PBEsol predicts that aluminum-site lead (next to 4 P) in ordered AlP0.75As0.25 [#25] (1 in 16) (remark: doubtful: the moment doesn't fit the electron count, so bands are partly filled on this k-mesh) has a total magnetic moment per cell of 0.888 μB and a largest on-site spin moment of 0.100 μB.
rVV10 predicts that a sheet of Na2H6PtO6 [P-3] (1 layer) has an ionisation energy of 5.11 eV.
AM05+U+SOC predicts that Mn substituting for Bi in rhombohedral Bi2Te3 [R-3m] (1 in 14) (remark: doubtful: the moment doesn't fit the electron count, so bands are partly filled on this k-mesh) has a total magnetic moment per cell of 4.485 μB, a largest on-site spin moment of 4.502 μB and a maximum absolute local orbital moment of 0.019 μB.
HSE06 gives copper-site platinum in Cu3Ni2Mg [#12] (1 in 18) a density of electronic states g(E) within roughly 0.4 eV on either side of the Fermi level of 0.418 states/eV per atom.
optPBE-vdW predicts that a (010) slab of ordered PbS0.2Se0.4Te0.4 [#12] (6.6 Å film) (remark: doubtful: it includes the strain energy of another functional's geometry) has an E_surf of 0.58 J m⁻².
r²SCAN+rVV10 gives NiK2F6 [#225] a calculated largest eigenvalue gap in the neighborhood of the Fermi level of 2.494 eV and a calculated energy of the lowest unoccupied state relative to the highest occupied state of 2.494 eV.
WC gives HfSc2N3 [#164] a density of electronic states g(E) within roughly 0.4 eV on either side of the Fermi level of 0.180 states/eV per atom.
SevenNet-l3i5 (machine-learned potential) gives Y6AsBi5 [#12] a Debye temperature ΘD from the average sound velocity of 187.8 K.